DFT results

[r²SCAN+rVV10] Na2In3GaBr6 [C2/m]: CBM effective mass = 0.38 m_0
[r²SCAN+rVV10] BaMg2As2 [Fddd]: CBM effective mass = 0.32 m_0
[r²SCAN+rVV10] Cs3Sr2Br4Cl3 [Imm2]: CBM effective mass = 0.41 m_0
[DFT (r2SCAN)] Ba2SrGe12O27 [C2]: CBM effective mass = 0.39 m_0